r2SCAN+rVV10 run on Bi2 Hg1 Rb4 (R-3m, no. 166) finished: field gradient Vzz (Hg) = -58.9 ×10²¹ V/m², field gradient's asymmetry (Hg) = 0.00, quadrupole coupling size (Hg) = 551 MHz, highest NQR line (Hg) = 275 MHz
r²SCAN run on Mg2 Pt1 Si2 (P4/mbm, no. 127) finished: field gradient Vzz (Si) = -1.47 ×10²¹ V/m²
r²SCAN run on Au1 Sb5 Ti10 (I422, no. 97) finished: field gradient Vzz (Au) = 13.5 ×10²¹ V/m², field gradient's asymmetry (Au) = 0.00, quadrupole coupling size (Au) = 179 MHz, highest NQR line (Au) = 89.3 MHz
r²SCAN run on Au1 F3 (R-3c, no. 167) finished: field gradient Vzz (Au) = -0.87 ×10²¹ V/m², field gradient's asymmetry (Au) = 0.00, quadrupole coupling size (Au) = 11.5 MHz, highest NQR line (Au) = 5.77 MHz
r²SCAN run on Cr1 Ir1 Rh2 (Amm2, no. 38) finished: field gradient Vzz (Ir) = -4.26 ×10²¹ V/m², field gradient's asymmetry (Ir) = 0.46, quadrupole coupling size (Ir) = 84.1 MHz, highest NQR line (Ir) = 43.5 MHz
r²SCAN run on Ir1 Mo1 Pt1 Ta1 (Pmmm, no. 47) finished: field gradient Vzz (Pt) = -5.46 ×10²¹ V/m², field gradient's asymmetry (Pt) = 0.38
r²SCAN run on As1 Au1 C2 V4 (P-6m2, no. 187) finished: field gradient Vzz (Au) = -21.3 ×10²¹ V/m², field gradient's asymmetry (Au) = 0.00, quadrupole coupling size (Au) = 282 MHz, highest NQR line (Au) = 141 MHz, field gradient Vzz (C) = 0.14 ×10²¹ V/m²
r²SCAN run on Al3 Ga2 Pt1 Sc3 (P-62m, no. 189) finished: field gradient Vzz (Pt) = -5.52 ×10²¹ V/m², field gradient's asymmetry (Pt) = 0.00
r²SCAN run on Ga3 Mg3 Pd1 Pt2 (P-62m, no. 189) finished: field gradient Vzz (Pt) = 9.13 ×10²¹ V/m², field gradient's asymmetry (Pt) = 0.00
r²SCAN run on Sr3Pt7B2 (R-3m) finished: field gradient Vzz (B) = -0.14 ×10²¹ V/m², quadrupole coupling size (B) = 0.141 MHz, highest NQR line (B) = 0.071 MHz
r²SCAN run on C1 Ir1 Ru2 Sc1 (P4/mmm, no. 123) finished: field gradient Vzz (Ir) = -9.79 ×10²¹ V/m², field gradient's asymmetry (Ir) = 0.00, quadrupole coupling size (Ir) = 193 MHz, highest NQR line (Ir) = 96.5 MHz
r²SCAN run on Ir1 P1 Se1 (Pmn21, no. 31) finished: field gradient Vzz (Ir) = 5.36 ×10²¹ V/m², field gradient's asymmetry (Ir) = 0.42, quadrupole coupling size (Ir) = 106 MHz, highest NQR line (Ir) = 54.4 MHz